Calculated properties

| compound | symmetry | case | functional | remark | isotropic ²⁹Si hyperfine coupling a [MHz] | axial ²⁹Si hyperfine coupling b (A∥ = a + 2b) [MHz] |
|---|---|---|---|---|---|---|
| 4H-SiC | P63mc | Cl on C's site next to Ga on Si's site, 4H polytype, charge -1, spin 1/2, on the hexagonal site of C and the hexagonal site of Si, about C1 symmetry, nucleus: Si with 4 C at 1.88 to 1.89 Å and 1 Si at 2.64 Å, 2.64 Å from the atom with the most spin | DD-PBE0 on HSE06 geometries | the isotropic part lacks core polarization | -32.3 | -1.20 |